Simulation summary

formula; symmetry; method; calculated band gap [eV]
In2MgO6Sn; P-3m1; SCAN0; 2.46